Calculated properties

formula	symmetry	system	method	remark	result	experiment
MgBe3Se4	P-43m	+1.5% biaxial strain in the (001) plane	GFN1-xTB (tight binding)	-	strain energy per atom 3.275 meV atom⁻¹; average in-plane stress (tensile positive) 1.830 GPa	-
Zn$_{4}$Hg$_{3}$CdSe$_{8}$	P3m1	-	PBEsol	-	volume 25.4 Å3/atom	-
Bi$_{2}$SnBa	Cmcm	-	LDA	doubtful	density of states within about 0.2 eV of the Fermi energy 0.424 states/eV per atom	-
SnCo$_{5}$As$_{2}$	Immm	-	PBEsol+SOC	-	calculated E$_{g}$ 0.00 eV	-
S	Pnnm	-1.5% biaxial strain in the (001) plane	HSE06+D3(BJ)	-	calculated E$_{g}$ 3.14 eV	unstrained S (Fddd): band gap = 2.65 eV (direct)
selenium dioxide	P4$_{2}$/mbc	uniaxially strained by -3.6% along [100]	GW (G₀W₀@r2SCAN)	-	onset energy of strong light absorption (abs. coeff. 10/μm) 5.756 eV; reflectance at 589 nm 11.00 %; 589 nm refractive index 1.993; extinction coefficient k at 589 nm 0.000; 193 nm refractive index 2.883; extinction coefficient k at 193 nm 0.825	unstrained SeO2 (P42/mbc): refractive index = 1.76 (at 589 nm)
Al$_{4}$Pt$_{2}$Pd	C2/m	-	PBEsol	-	calculated E$_{g}$ 0.00 eV	-
GeSi$_{3}$	Pmmn	-	r²SCAN	-	unit-cell parameter a 3.884 Å; b lattice parameter 7.765 Å; unit cell dimension c 5.488 Å; calculated density 3.148 g/cm3; average distance from each atom to its closest neighbor 2.361 Å	-
Ge$_{7}$S$_{2}$SeTe$_{4}$	R3m	-	N12	doubtful: it includes the strain energy of another functional's geometry	formation enthalpy -0.08 eV/atom	-
Ba2HgAs2	Cmc21	-2.4% biaxial strain in the (001) plane	PBEsol	-	strain energy per atom 8.543 meV atom⁻¹; average in-plane stress (tensile positive) -1.817 GPa	-
PAt$_{3}$	R-3	+0.75% (0001) biaxial strain	r2SCAN+D3(BJ)	-	volume 41.5 Å3/atom	-
NbHfTe$_{4}$	P-3m1	-	HSE06	doubtful: it includes the strain energy of another functional's geometry	formation enthalpy -0.72 eV/atom	-
CH$_{4}$N$_{2}$Te	P4/nmm	-	r2SCAN+D3(BJ)	-	volume 13.3 Å3/atom	-
Sc$_{8}$AsP$_{3}$S$_{4}$	R-3m	-	HISS	-	volume 18.3 Å3/atom	-
RuVHf$_{2}$	P4/mmm	-	r²SCAN	not the ground state	total magnetic moment per atom 0.70 μ_B/atom	-
Ti4Co	Ibam	-	r²SCAN	-	density of states within about 0.2 eV of the Fermi energy 1.101 states/eV per atom	-